Q: What does PBEsol give for YSc3In2N6 in Amm2 (-3.6% biaxial strain in the (001) plane) (remark: doubtful: two programs disagree under PBEsol)?
A: The hole conductivity effective mass (directional harmonic mean) is 0.499 m0.

Q: What does rev-vdW-DF2 give for Ge4SnS4Te in R3m (remark: doubtful: the gap is so narrow that the bands may be inverted)?
A: The hole conductivity effective mass (directional harmonic mean) is 0.399 m0.

Q: What does HSE06 give for manganese tin fluoride (MnSnF6) in P-1, triclinic (remark: doubtful)?
A: The hole conductivity effective mass (directional harmonic mean) is 2.062 m0.

Q: What does PBEsol give for SrGeH6 in Fm-3m, cubic (remark: doubtful)?
A: The hole conductivity effective mass (directional harmonic mean) is 0.836 m0.

Q: What does PBEsol give for MgZn3S3Te in P3m1 (+4.5% shear strain between [0001] and [1-100])?
A: The hole conductivity effective mass (directional harmonic mean) is 0.287 m0, the E_strain is 2.469 meV/atom and the shear stress τ is 0.721 GPa.

Task: estimate the r2SCAN result for NaCaSbCl6 in P312, trigonal.
Answer: hole conductivity effective mass (directional harmonic mean) 1.492 m0

Task: estimate the HSE06 result for MgMnBr6 in P312.
Answer: hole conductivity effective mass (directional harmonic mean) 0.889 m0 and largest atomic spin magnetic moment 3.552 Bohr magnetons

Task: estimate the TASK result for Al2GeS in I-42d, tetragonal (under 6 GPa pressure).
Answer: hole conductivity effective mass (directional harmonic mean) 0.542 m0 and median optical excitation energy 5.342 eV

Q: What does BEEF-vdW give for LiYbTe2 in R-3m (remark: 4f levels left out)?
A: The hole conductivity effective mass (directional harmonic mean) is 0.379 m0, the G_VRH is 20.95 GPa, the Young's modulus E in the Hill approximation is 52.25 GPa, the C11 is 73.18 GPa and the C12 is 19.92 GPa.

Q: What does GFN1-xTB (tight binding) give for TiSSe in I212121, orthorhombic (+1% uniaxial deformation along [010]) (remark: doubtful: it relaxed to a cell whose proportions differ from the given one's by over 8%)?
A: The hole conductivity effective mass (directional harmonic mean) is 3.224 m0, the E_strain is 0.091 meV/atom and the uniaxial stress (tension positive) is 0.119 GPa.

Task: estimate the r2SCAN+D4 result for In2S2Se in R-3m, rhombohedral.
Answer: hole conductivity effective mass (directional harmonic mean) 0.759 m0

Task: estimate the MGGAC result for alpha-quartz germania in P3121, trigonal (remark: doubtful).
Answer: hole conductivity effective mass (directional harmonic mean) 4.250 m0

Q: What does MS0 give for Sr4SnGeO8 in Cmmm, orthorhombic (remark: doubtful)?
A: The hole conductivity effective mass (directional harmonic mean) is 1.507 m0.

Task: estimate the LDA result for Mo4SeTe7 in P3m1, trigonal.
Answer: hole conductivity effective mass (directional harmonic mean) 1.639 m0

Q: What does r2SCAN+D3(BJ) give for BiHBrI in P3m1, trigonal?
A: The hole conductivity effective mass (directional harmonic mean) is 0.174 m0.

Q: What does rVV10 give for C18H8Se4 in P21/c, monoclinic (in the C18H8S4 lattice)?
A: The hole conductivity effective mass (directional harmonic mean) is 0.946 m0.